Compound	Space group	Case	Method	Remark	Result
tetragonal Ga₂Co₄WMg	P4/mmm	-	vdW-DF-cx	doubtful: it includes the strain energy of another functional's geometry	formation enthalpy -0.18 eV/atom
tetragonal Al₂CaSb	P4/mmm	-	SevenNet-l3i5 (machine-learned potential)	-	mean atomic volume 22.8 Å3/atom
monoclinic Ni₅Co₅Fe₂	C2/m	+1% isotropic strain within the (010) plane	BEEF-vdW	-	magnetic moment per atom 1.37 Bohr magnetons per atom
TaMoFe4	P-3m1	-	EAM (force field)	-	mean atomic volume 13.1 Å3/atom